First-principles data

## rhombohedral ordered Hg0.5Zn0.5O(11-20) slab [#166], 4.8 Å film
GGA-PBEsol results
EA: 4.26 eV

## trigonal CuYSe2 [#156]
HSE results
calculated bandgap: 2.13 eV